Calculated properties

D022 VAl3 (I4/mmm), neutral N interstitial, 36-atom cell, V-rich by SevenNet-0 (machine-learned potential) → formation energy E_f -0.8 eV
α-MgSO4, neutral S-site vacancy (V_S), 36-site supercell, all Δμ = 0 relative to the elemental phases by MACE-MPA-0 (machine-learned potential) → formation energy E_f 9.1 eV